Simulation summary

An In atom (bonded to 4 O and 1 H; to 5 O without the defect; 2.07 Å from the defect) at an O vacancy holding two H (charge +2; as one H on metal and a hydroxyl; the missing O was bonded to 1 In, 1 Ga and 1 Zn; nearest metals Ga at 1.8 Å, In at 2.1 Å, Zn at 2.6 Å, Ga at 3.1 Å and Zn at 3.8 Å) in InGaZnO₄ (amorphous, low density, 4.75 g/cm³) was studied in r2SCAN meta-GGA (remark: not checked against measurements; a learned potential made the glass; without the cell's charged background, about 0.2 eV higher per unit of positive charge; with the core hole its sign may differ), where its initial-state In 1s binding energy relative to the average for indium in the defect-free film equals 0.92 eV and its defect-induced initial-state shift in the In 1s binding energy of the same atom equals 0.83 eV.